r2SCAN+rVV10 with HSE06 band edges gives orthorhombic MgGeN2 (010) covered by cubic ScPd3 (110) (remark: this method failed a lab check: a barrier's change between two metals on one substrate) a φBn of 2.08 eV and a φBp of 2.08 eV.
r2SCAN+rVV10 with HSE06 band edges gives monoclinic CaGa4O7 (110) covered by cubic ScAs (100) (remark: this method failed a lab check: a barrier's change between two metals on one substrate) a φBn of 0.52 eV and a φBp of 3.97 eV.
r2SCAN with HSE06 band edges predicts that a NiAs contact to AlN (0001) (remark: this method failed its lab check) has a φBn of 2.12 eV and a φBp of 3.48 eV.
r2SCAN with HSE06 band edges predicts that a Zr2Ga contact to ZnO (10-10) (remark: this method failed its lab check) has a φBn of -0.12 eV and a φBp of 2.62 eV.
r2SCAN+rVV10 with HSE06 band edges predicts that tetragonal BaO2 (001) covered by tetragonal Pd4Se (001) (remark: this method failed a lab check: a barrier's change between two metals on one substrate) has a φBn of 1.90 eV and a φBp of 1.96 eV.
r2SCAN with HSE06 band edges gives YZn on SiGe(001) (remark: this method failed its lab check) a φBn of 0.54 eV and a φBp of 0.50 eV.
r2SCAN with HSE06 band edges gives a ZrRh3 contact to AlGaN2 (000-1) (remark: this method failed its lab check) a φBn of 1.94 eV and a φBp of 2.24 eV.
r2SCAN+rVV10 with HSE06 band edges predicts that TiO2 (101) [I41/amd] covered by FeB-type ZrGe (010) (remark: this method failed a lab check: a barrier's change between two metals on one substrate) has a φBn of 0.16 eV and a φBp of 3.43 eV.
r2SCAN+rVV10 with HSE06 band edges predicts that Os (0001) bonded to Ta2O5 (100) (B-type pentoxide type) has a φBn of 1.29 eV.
r2SCAN with HSE06 band edges predicts that a Cr contact to SiGe (110) has a φBn of 0.37 eV and a φBp of 0.66 eV.
r2SCAN+rVV10 with HSE06 band edges predicts that tetragonal Sr2TiO4 (001) covered by tetragonal TaRu (101) (remark: this method failed a lab check: a barrier's change between two metals on one substrate) has a φBn of -0.10 eV and a φBp of 3.63 eV.
r2SCAN+rVV10 with HSE06 band edges gives Co (0001) bonded to MgTiO3 (10−14) (ilmenite type) a φBn of 1.15 eV.